First-principles data

formula	space group	system	functional	result
orthorhombic AlTiB4	#47	-	PET-OMat-S (machine-learned potential)	lowest optical phonon at the zone centre (negative if imaginary) 223.0 cm⁻¹
orthorhombic GeSi2N4	#74	+1.6% biaxial strain parallel to (001)	DFT (r2SCAN)	lowest optical phonon at the zone centre (negative if imaginary) 179.4 cm⁻¹
trigonal ordered In0.25Ga0.75As0.5Sb0.5	#156	ε_biax = +2.4% in the (0001) plane, all other strains zero	DFT (PBE)	lowest optical phonon at the zone centre (negative if imaginary) 32.33 cm⁻¹
tetragonal GeTiO4	#113	lattice parameters set to GeSiO4 values	DFT (PBEsol)	lowest optical phonon at the zone centre (negative if imaginary) -124.0 cm⁻¹; mean electronic relative permittivity 5.751; long-wavelength refractive index (mean over directions) 2.398
orthorhombic Al3NiPtCu	#38	-	PET-OMat-S (machine-learned potential)	lowest optical phonon at the zone centre (negative if imaginary) 76.35 cm⁻¹
trigonal ordered Cd0.5Hg0.5S0.5Se0.5	#156	-	MACE-MPA-0 (machine-learned potential)	lowest optical phonon at the zone centre (negative if imaginary) 30.78 cm⁻¹
trigonal tin dioxide	#152	-	MACE-MPA-0 (machine-learned potential)	lowest optical phonon at the zone centre (negative if imaginary) 75.67 cm⁻¹
fluorite-type nickel disilicide	-	-0.75% biaxial strain parallel to (001)	DFT (PBE)	lowest optical phonon at the zone centre (negative if imaginary) 297.8 cm⁻¹
orthorhombic NiCoF4	#65	-	MACE-MPA-0 (machine-learned potential)	lowest optical phonon at the zone centre (negative if imaginary) 65.60 cm⁻¹
rhombohedral ordered AlP0.4As0.6	#160	-	PET-MAD-S 1.6 (machine-learned potential)	lowest optical phonon at the zone centre (negative if imaginary) 55.21 cm⁻¹
LiSbSe2	-	sheet, +1% biaxial strain in its plane	DFT (PBEsol)	lowest optical phonon at the zone centre (negative if imaginary) -58.56 cm⁻¹
orthorhombic PbGe9	#44	-	DFT (PBE)	lowest optical phonon at the zone centre (negative if imaginary) 38.60 cm⁻¹
Nd2HgSnO6	P4/mmm	-	MACE-MPA-0 (machine-learned potential)	lowest optical phonon at the zone centre (negative if imaginary) -256.2 cm⁻¹
ScIn2AlO6	R3	-	SevenNet-l3i5 (machine-learned potential)	lowest optical phonon at the zone centre (negative if imaginary) 152.7 cm⁻¹
rhombohedral CdSiN2	#160	under 4 GPa	DFT (PBE)	lowest optical phonon at the zone centre (negative if imaginary) 113.7 cm⁻¹
trigonal ordered HgS0.5Se0.5	#156	-3.6% biaxial strain parallel to (0001)	DFT (PBE)	lowest optical phonon at the zone centre (negative if imaginary) 19.61 cm⁻¹
hexagonal zinc germanium nitride	#187	-	DFT (LDA)	lowest optical phonon at the zone centre (negative if imaginary) -221.4 cm⁻¹
wurtzite beryllium sulfide	#186	under 5 GPa	DFT (PBE)	lowest optical phonon at the zone centre (negative if imaginary) 158.3 cm⁻¹; mean electronic relative permittivity 5.343
rhombohedral B2NP	#160	-0.8% biaxial strain parallel to (11-20)	PET-MAD-S 1.6 (machine-learned potential)	lowest optical phonon at the zone centre (negative if imaginary) 305.5 cm⁻¹
monoclinic strontium carbide	#15	lattice parameters set to CaC2 values	RPBE	lowest optical phonon at the zone centre (negative if imaginary) 81.49 cm⁻¹
InSbSeTe2	-	ultrathin sheet	DFT (PBEsol)	lowest optical phonon at the zone centre (negative if imaginary) 19.94 cm⁻¹
orthorhombic HfF2I2	#65	under 1.5 GPa	PBE+D3(BJ)	lowest optical phonon at the zone centre (negative if imaginary) 35.61 cm⁻¹
monoclinic Ga2InYN4	#8	-	DFT (PBE)	lowest optical phonon at the zone centre (negative if imaginary) -257.2 cm⁻¹
Ni3Au	Pm-3m	-	MACE-MPA-0 (machine-learned potential)	lowest optical phonon at the zone centre (negative if imaginary) 121.8 cm⁻¹
cubic rubidium molybdate	#227	-	DFT (PBE)	lowest optical phonon at the zone centre (negative if imaginary) 16.88 cm⁻¹
trigonal Ga2Co6Mn3Si	#164	-	MACE-MPA-0 (machine-learned potential)	lowest optical phonon at the zone centre (negative if imaginary) 97.52 cm⁻¹
MgHgS2	R3m	+3% biaxial strain in the (0001) plane, other dimensions held	DFT (r2SCAN)	lowest optical phonon at the zone centre (negative if imaginary) 47.85 cm⁻¹
PtTiN2	R-3m	-	DFT (PBE)	lowest optical phonon at the zone centre (negative if imaginary) -349.8 cm⁻¹
orthorhombic GeTi2O6	#21	-	rigid-ion Morse (force field)	lowest optical phonon at the zone centre (negative if imaginary) 13.25 cm⁻¹
half-Heusler titanium cobalt antimonide	-	under uniaxial strain of +2.4% in the [110] direction	DFT (r2SCAN)	lowest optical phonon at the zone centre (negative if imaginary) 226.2 cm⁻¹; mean electronic relative permittivity 18.62; long-wavelength refractive index (mean over directions) 4.315
half-Heusler SnPtHf	-	-	DFT (PBE)	lowest optical phonon at the zone centre (negative if imaginary) 146.5 cm⁻¹
WSO6	P4/mmm	-	DFT (PBE)	lowest optical phonon at the zone centre (negative if imaginary) -708.4 cm⁻¹